When helium trapped by the aluminum vacancy in titanium aluminide (TiAl) [#123] (He coordination: 5 Ti + 7 Al, one Ti relocated (Ti site → Al site)) is calculated with DFT (r2SCAN) (remark: run without spin, though r2SCAN would give the crystal moments), the shortest He-Ti interatomic distance is 2.79 Å, the shortest He-Al interatomic distance is 2.84 Å and the d(He–V_Ti) with the vacancy at the nearest ideal Ti site is 0.01 Å.